{"formula": "Cu2CdSnS4", "sg": "Ama2", "xc": "WC", "density of states within about 0.4 eV of the Fermi level [states/eV per atom]": 0.331}